Calculated properties

When Zr on the Hf site in a-Hf0.1667Si0.1667O0.6667 (site-averaged) is calculated with HSE (remark: this method missed its lab check; a learned potential made the glass), the vertical charge transition level above the VBM, charge +1 to 0 is 2.38 eV, the E_CBM − ε_vert(+1→0) is 3.57 eV, the vertical charge transition level above the VBM, charge -1 to 0 is 4.07 eV and the E_CBM − ε_vert(-1→0) is 1.88 eV.
We ran HSE on H on the N site in a-Si0.4N0.4O0.2 (site-averaged) (remark: this method missed its lab check in oxides; a learned potential made the glass) and found that its vertical charge transition level above the VBM, charge +2 to +1 is 3.07 eV, its E_CBM − ε_vert(+2→+1) is 1.62 eV, its vertical charge transition level above the VBM, charge +1 to 0 is 2.92 eV, its E_CBM − ε_vert(+1→0) is 1.78 eV, its vertical charge transition level above the VBM, charge -1 to 0 is 2.57 eV and its E_CBM − ε_vert(-1→0) is 2.12 eV.
We ran r2SCAN+rVV10 on a-Al0.68La0.32O1.5 (remark: a learned potential made the glass) and found that its vibrational specific heat (harmonic, T = 500 K) is 0.620 J/g·K and its vibrational specific heat (harmonic, T = 600 K) is 0.646 J/g·K.
When a-Se52Te21As18P9 is calculated with r2SCAN with HSE06's shift (remark: a learned potential made the glass), the real part of the refractive index at 1550 nm is 3.173.
We ran r2SCAN+rVV10 on a-Ti0.39Si0.37Hf0.24O2 (remark: a learned potential made the glass) and found that its vibrational specific heat (harmonic, T = 100 K) is 0.186 J/g·K, its vibrational specific heat (harmonic, T = 150 K) is 0.289 J/g·K, its vibrational specific heat (harmonic, T = 200 K) is 0.372 J/g·K, its vibrational specific heat (harmonic, T = 250 K) is 0.438 J/g·K, its vibrational specific heat (harmonic, T = 300 K) is 0.490 J/g·K and its vibrational specific heat (harmonic, T = 400 K) is 0.562 J/g·K.
When a-Te51Ge34Sb15 is calculated with r2SCAN+rVV10 (remark: a learned potential made the glass), the vibrational specific heat (harmonic, T = 500 K) is 0.228 J/g·K and the vibrational specific heat (harmonic, T = 600 K) is 0.229 J/g·K.
We ran r2SCAN+rVV10 on a-SnO2-GeO2-ZnO (22 mol% GeO2 and 13 mol% ZnO, balance SnO2) (remark: a learned potential made the glass; this method failed its lab check; its conductivities tend to be low) and found that its thermal conductivity (Allen-Feldman, 100 K) is 0.395 W/(m·K), its thermal conductivity (Allen-Feldman, 150 K) is 0.522 W/(m·K), its thermal conductivity (Allen-Feldman, 200 K) is 0.609 W/(m·K), its thermal conductivity (Allen-Feldman, 250 K) is 0.669 W/(m·K), its thermal conductivity (Allen-Feldman, 400 K) is 0.766 W/(m·K) and its thermal conductivity (Allen-Feldman, 500 K) is 0.796 W/(m·K).
We ran r2SCAN+rVV10 on a-Al2O3-MgO-SiO2 (33.3 mol% MgO and 15.2 mol% SiO2, balance Al2O3) (remark: a learned potential made the glass) and found that its k_min(300 K) in the Cahill-Pohl model is 1.4 W/(m·K), its high-temperature minimum thermal conductivity (Cahill model) is 1.8 W/(m·K), its longitudinal speed of sound is 7.50 km s⁻¹ and its S-wave velocity is 4.20 km s⁻¹.